Calculated properties

unsupported 6-cation-layer HfO2 (-111) slab cleaved from the monoclinic P21/c phase, 2×1 cell, bare, 2 Y on Hf sites and 1 O vacancy per 87 Å² cell, dopants in the middle layers by one-shot HSE06 on r2SCAN+rVV10 orbitals and geometries (remark: not checked against measurements) -> solution energy relative to bixbyite Y2O3 and monoclinic HfO2 0.773 eV per Y